At the r2SCAN with HSE06's shift level, a-Ge15Te8Se77 (remark: a learned potential made the glass) shows a real part of the refractive index at 1550 nm of 2.704.
At the r2SCAN with HSE06's shift level, a-Sb17Te67Se16 (remark: a learned potential made the glass) shows a real part of the refractive index at 1550 nm of 4.760.
At the r2SCAN with HSE06's shift level, a-Si32Te68 (remark: a learned potential made the glass) shows a real part of the refractive index at 1550 nm of 2.977.
According to r2SCAN with HSE06's shift, amorphous Ge43Te57 (remark: a learned potential made the glass) has a real part of the refractive index at 1550 nm of 4.724.
At the r2SCAN with HSE06's shift level, a-Ge44Te24Se32 (remark: a learned potential made the glass) shows a real part of the refractive index at 1550 nm of 3.707.
At the r2SCAN with HSE06's shift level, amorphous As13Sb10Te77 (remark: a learned potential made the glass) shows a real part of the refractive index at 1550 nm of 4.963.
At the r2SCAN with HSE06's shift level, a-Si17Se83 (remark: a learned potential made the glass) shows a real part of the refractive index at 1550 nm of 2.304.
According to r2SCAN with HSE06's shift, a-Ge42Si14Te27Se17 (remark: a learned potential made the glass) has a real part of the refractive index at 1550 nm of 3.895.
According to r2SCAN with HSE06's shift, a-Ge45Sb18Se37 (remark: a learned potential made the glass) has a real part of the refractive index at 1550 nm of 4.286.
According to r2SCAN with HSE06's shift, amorphous Sb30Ge26Se44 (remark: a learned potential made the glass) has a real part of the refractive index at 1550 nm of 4.108.
According to r2SCAN with HSE06's shift, a-Ge23Sb23Te54 (remark: a learned potential made the glass) has a real part of the refractive index at 1550 nm of 5.025.
According to r2SCAN with HSE06's shift, a-Ge46Se19S35 (remark: a learned potential made the glass) has a real part of the refractive index at 1550 nm of 3.016.
At the r2SCAN with HSE06's shift level, a-As12Se40S48 (remark: a learned potential made the glass) shows a real part of the refractive index at 1550 nm of 2.452.
According to r2SCAN with HSE06's shift, amorphous Ge30Si30Se40 (remark: a learned potential made the glass) has a real part of the refractive index at 1550 nm of 3.120.
According to r2SCAN with HSE06's shift, a-Ge21As18Se61 (remark: a learned potential made the glass) has a real part of the refractive index at 1550 nm of 2.609.
According to r2SCAN with HSE06's shift, amorphous Ge34Sb20Te30S16 (remark: a learned potential made the glass) has a real part of the refractive index at 1550 nm of 4.543.